Computed values

r2SCAN+U shifted to the HSE06 gap run on NdFe3(BO3)4 (space group R32) (remark: 4f levels left out) finished: energy at which direct absorption first reaches 1 per micrometre = 3.84 eV, calculated absorption threshold measured from the band-gap energy = 0.11 eV, energy at which direct absorption first reaches 10 per micrometre = 4.19 eV, direct-transition absorption coefficient α(589 nm) = 0.00 per μm, maximum theoretical PV efficiency for a 0.5-micrometer-thick absorber (direct absorption only) = 0.2 %
r2SCAN+rVV10 shifted to the HSE06 gap run on Rb2NaLiO2 (space group Ibam) finished: energy at which direct absorption first reaches 1 per micrometre = 4.12 eV, calculated absorption threshold measured from the band-gap energy = 0.07 eV, energy at which direct absorption first reaches 10 per micrometre = 4.86 eV, direct-transition absorption coefficient α(589 nm) = 0.00 per μm, maximum theoretical PV efficiency for a 0.5-micrometer-thick absorber (direct absorption only) = 0.0 %
r2SCAN+rVV10 shifted to the HSE06 gap run on C11H9ClN4OS2 (space group P-1) finished: energy at which direct absorption first reaches 1 per micrometre = 3.68 eV, calculated absorption threshold measured from the band-gap energy = 0.02 eV, energy at which direct absorption first reaches 10 per micrometre = 3.68 eV, direct-transition absorption coefficient α(589 nm) = 0.00 per μm, maximum theoretical PV efficiency for a 0.5-micrometer-thick absorber (direct absorption only) = 0.6 %
r2SCAN+rVV10 shifted to the HSE06 gap run on C9H6N12S4Zn4 (space group R3m) finished: energy at which direct absorption first reaches 1 per micrometre = 5.07 eV, calculated absorption threshold measured from the band-gap energy = 0.20 eV, energy at which direct absorption first reaches 10 per micrometre = 5.38 eV, direct-transition absorption coefficient α(589 nm) = 0.00 per μm, maximum theoretical PV efficiency for a 0.5-micrometer-thick absorber (direct absorption only) = 0.0 %
r2SCAN shifted to the HSE06 gap run on NaP3O8 (space group C2/m) finished: energy at which direct absorption first reaches 1 per micrometre = 7.35 eV, calculated absorption threshold measured from the band-gap energy = 0.69 eV, energy at which direct absorption first reaches 10 per micrometre = 8.26 eV, direct-transition absorption coefficient α(589 nm) = 0.00 per μm, maximum theoretical PV efficiency for a 0.5-micrometer-thick absorber (direct absorption only) = 0.0 %
r2SCAN shifted to the HSE06 gap run on Rb2O2 (space group Cmce) finished: energy at which direct absorption first reaches 1 per micrometre = 3.81 eV, calculated absorption threshold measured from the band-gap energy = 0.16 eV, energy at which direct absorption first reaches 10 per micrometre = 4.51 eV, direct-transition absorption coefficient α(589 nm) = 0.00 per μm, maximum theoretical PV efficiency for a 0.5-micrometer-thick absorber (direct absorption only) = 0.4 %
r2SCAN+rVV10 shifted to the HSE06 gap run on Cs4SiS4 (space group P4_2/nmc) finished: energy at which direct absorption first reaches 1 per micrometre = 4.22 eV, calculated absorption threshold measured from the band-gap energy = 0.45 eV, energy at which direct absorption first reaches 10 per micrometre = 4.74 eV, direct-transition absorption coefficient α(589 nm) = 0.00 per μm, maximum theoretical PV efficiency for a 0.5-micrometer-thick absorber (direct absorption only) = 0.0 %
r2SCAN shifted to the HSE06 gap run on Li7N2Br (space group Cmmm) finished: energy at which direct absorption first reaches 1 per micrometre = 3.11 eV, calculated absorption threshold measured from the band-gap energy = 0.45 eV, energy at which direct absorption first reaches 10 per micrometre = 3.60 eV, direct-transition absorption coefficient α(589 nm) = 0.00 per μm, maximum theoretical PV efficiency for a 0.5-micrometer-thick absorber (direct absorption only) = 3.0 %
r2SCAN shifted to the HSE06 gap run on NaLi5F6 (space group C2/m) finished: energy at which direct absorption first reaches 1 per micrometre = 10.75 eV, calculated absorption threshold measured from the band-gap energy = 0.00 eV, energy at which direct absorption first reaches 10 per micrometre = 10.98 eV, direct-transition absorption coefficient α(589 nm) = 0.00 per μm, maximum theoretical PV efficiency for a 0.5-micrometer-thick absorber (direct absorption only) = 0.0 %
r2SCAN+U+rVV10 shifted to the HSE06 gap run on TlBiMnCl6 (space group P-31c) finished: energy at which direct absorption first reaches 1 per micrometre = 4.37 eV, calculated absorption threshold measured from the band-gap energy = 0.06 eV, energy at which direct absorption first reaches 10 per micrometre = 4.56 eV, direct-transition absorption coefficient α(589 nm) = 0.00 per μm, maximum theoretical PV efficiency for a 0.5-micrometer-thick absorber (direct absorption only) = 0.0 %
r2SCAN shifted to the HSE06 gap run on TiSnF6 (space group C2/c) finished: energy at which direct absorption first reaches 1 per micrometre = 4.24 eV, calculated absorption threshold measured from the band-gap energy = 0.15 eV, energy at which direct absorption first reaches 10 per micrometre = 4.38 eV, direct-transition absorption coefficient α(589 nm) = 0.00 per μm, maximum theoretical PV efficiency for a 0.5-micrometer-thick absorber (direct absorption only) = 0.0 %
r2SCAN+rVV10 shifted to the HSE06 gap run on Na3Tl3SnCl8 (space group R-3m) finished: energy at which direct absorption first reaches 1 per micrometre = 3.93 eV, calculated absorption threshold measured from the band-gap energy = 0.78 eV, energy at which direct absorption first reaches 10 per micrometre = 4.62 eV, direct-transition absorption coefficient α(589 nm) = 0.00 per μm, maximum theoretical PV efficiency for a 0.5-micrometer-thick absorber (direct absorption only) = 0.1 %
r2SCAN shifted to the HSE06 gap run on LaBiO3 (space group P21/m) finished: energy at which direct absorption first reaches 1 per micrometre = 4.21 eV, calculated absorption threshold measured from the band-gap energy = 0.19 eV, energy at which direct absorption first reaches 10 per micrometre = 4.30 eV, direct-transition absorption coefficient α(589 nm) = 0.00 per μm, maximum theoretical PV efficiency for a 0.5-micrometer-thick absorber (direct absorption only) = 0.0 %
r2SCAN shifted to the HSE06 gap run on KSr2NbO5 (space group Immm) finished: energy at which direct absorption first reaches 1 per micrometre = 4.87 eV, calculated absorption threshold measured from the band-gap energy = 0.56 eV, energy at which direct absorption first reaches 10 per micrometre = 5.17 eV, direct-transition absorption coefficient α(589 nm) = 0.00 per μm, maximum theoretical PV efficiency for a 0.5-micrometer-thick absorber (direct absorption only) = 0.0 %
r2SCAN+rVV10 shifted to the HSE06 gap run on Na2YCl5 (space group Cmcm) finished: energy at which direct absorption first reaches 1 per micrometre = 6.35 eV, calculated absorption threshold measured from the band-gap energy = 0.40 eV, energy at which direct absorption first reaches 10 per micrometre = 6.58 eV, direct-transition absorption coefficient α(589 nm) = 0.00 per μm, maximum theoretical PV efficiency for a 0.5-micrometer-thick absorber (direct absorption only) = 0.0 %
r2SCAN shifted to the HSE06 gap run on Ho(SeO3)Cl (space group Pnma) (remark: 4f levels left out) finished: energy at which direct absorption first reaches 1 per micrometre = 6.11 eV, calculated absorption threshold measured from the band-gap energy = 0.08 eV, energy at which direct absorption first reaches 10 per micrometre = 6.14 eV, direct-transition absorption coefficient α(589 nm) = 0.00 per μm, maximum theoretical PV efficiency for a 0.5-micrometer-thick absorber (direct absorption only) = 0.0 %
r2SCAN+U shifted to the HSE06 gap run on KCrH2F6 (space group C2/c) finished: energy at which direct absorption first reaches 1 per micrometre = 5.69 eV, calculated absorption threshold measured from the band-gap energy = 0.31 eV, energy at which direct absorption first reaches 10 per micrometre = 8.26 eV, direct-transition absorption coefficient α(589 nm) = 0.00 per μm, maximum theoretical PV efficiency for a 0.5-micrometer-thick absorber (direct absorption only) = 0.0 %
r2SCAN+U shifted to the HSE06 gap run on NaCaMgCrSi4O12 (space group C2) finished: energy at which direct absorption first reaches 1 per micrometre = 5.32 eV, calculated absorption threshold measured from the band-gap energy = 0.19 eV, energy at which direct absorption first reaches 10 per micrometre = 7.06 eV, direct-transition absorption coefficient α(589 nm) = 0.00 per μm, maximum theoretical PV efficiency for a 0.5-micrometer-thick absorber (direct absorption only) = 0.0 %
r2SCAN+rVV10 shifted to the HSE06 gap run on C9H14O3 (space group P-1) finished: energy at which direct absorption first reaches 1 per micrometre = 4.74 eV, calculated absorption threshold measured from the band-gap energy = 0.23 eV, energy at which direct absorption first reaches 10 per micrometre = 5.27 eV, direct-transition absorption coefficient α(589 nm) = 0.00 per μm, maximum theoretical PV efficiency for a 0.5-micrometer-thick absorber (direct absorption only) = 0.0 %
r2SCAN+rVV10 shifted to the HSE06 gap run on Cs3TlCl6 (space group P2_1/c) finished: energy at which direct absorption first reaches 1 per micrometre = 4.09 eV, calculated absorption threshold measured from the band-gap energy = 0.18 eV, energy at which direct absorption first reaches 10 per micrometre = 4.24 eV, direct-transition absorption coefficient α(589 nm) = 0.00 per μm, maximum theoretical PV efficiency for a 0.5-micrometer-thick absorber (direct absorption only) = 0.0 %
r2SCAN+rVV10 shifted to the HSE06 gap run on Rb2SnCl2F2 (space group I4/mmm) finished: energy at which direct absorption first reaches 1 per micrometre = 3.16 eV, calculated absorption threshold measured from the band-gap energy = 0.00 eV, energy at which direct absorption first reaches 10 per micrometre = 3.40 eV, direct-transition absorption coefficient α(589 nm) = 0.00 per μm, maximum theoretical PV efficiency for a 0.5-micrometer-thick absorber (direct absorption only) = 3.0 %
r2SCAN shifted to the HSE06 gap run on RbSbO2 (space group C2/c) finished: energy at which direct absorption first reaches 1 per micrometre = 3.46 eV, calculated absorption threshold measured from the band-gap energy = 0.25 eV, energy at which direct absorption first reaches 10 per micrometre = 4.53 eV, direct-transition absorption coefficient α(589 nm) = 0.00 per μm, maximum theoretical PV efficiency for a 0.5-micrometer-thick absorber (direct absorption only) = 1.5 %
r2SCAN+U shifted to the HSE06 gap run on RbFeF4 (space group P4/mbm) finished: energy at which direct absorption first reaches 1 per micrometre = 4.93 eV, calculated absorption threshold measured from the band-gap energy = 0.00 eV, energy at which direct absorption first reaches 10 per micrometre = 5.86 eV, direct-transition absorption coefficient α(589 nm) = 0.00 per μm, maximum theoretical PV efficiency for a 0.5-micrometer-thick absorber (direct absorption only) = 0.0 %
r2SCAN shifted to the HSE06 gap run on NdGdCu2O2S2 (space group P4mm) (remark: 4f levels left out) finished: energy at which direct absorption first reaches 1 per micrometre = 2.86 eV, calculated absorption threshold measured from the band-gap energy = 0.06 eV, energy at which direct absorption first reaches 10 per micrometre = 3.49 eV, direct-transition absorption coefficient α(589 nm) = 0.00 per μm, maximum theoretical PV efficiency for a 0.5-micrometer-thick absorber (direct absorption only) = 6.0 %